Calculated properties

| Formula | Symmetry | Case | Functional | Isomeric shift of iridium referred to Ir metal [mm/s] |
|---|---|---|---|---|
| Nb14IrPd | Cmmm | 193Ir Mössbauer spectrum | DFT (r2SCAN) | 1.75 |